First-principles data

r2SCAN+rVV10 run on CsBiHgSe3 [Cmcm, #63] finished: magnetic moment per atom = 0.00 μ_B/atom
r2SCAN+U run on Cu8HgMn7O16 [P-1, #2] finished: magnetic moment per atom = 0.84 μ_B/atom
optB86b-vdW run on BTe [P6_3/mmc, #194] finished: magnetic moment per atom = 0.00 μ_B/atom
r2SCANh run on Rb4LuBi(IO3)10 [C2] finished: magnetic moment per atom = 0.00 μ_B/atom
r2SCAN+U run on Ba5Ca4Y4Mn4O21 [I4/m, #87] finished: magnetic moment per atom = 0.00 μ_B/atom
DFT (r2SCAN) run on Ta3C [C2/m, #12] finished: magnetic moment per atom = 0.00 μ_B/atom
DFT (r2SCAN) run on Sc5TaC4 [C2, #5] finished: magnetic moment per atom = 0.00 μ_B/atom
r2SCAN+rVV10 run on MgInAlTe4 [I-4, #82] finished: magnetic moment per atom = 0.00 μ_B/atom
DFT (r2SCAN) run on Pt15CdSi24 [P3m1, #156] finished: magnetic moment per atom = 0.00 μ_B/atom
r2SCAN+rVV10 run on ZnInAsTe [R3m, #160] finished: magnetic moment per atom = 0.00 μ_B/atom
DFT (r2SCAN) run on Co4In13 [C2/m, #12] (remark: the magnetic order is undecided) finished: magnetic moment per atom = 0.10 μ_B/atom
DFT (r2SCAN) run on Li2CaPt3 [P6/mmm] finished: magnetic moment per atom = 0.00 μ_B/atom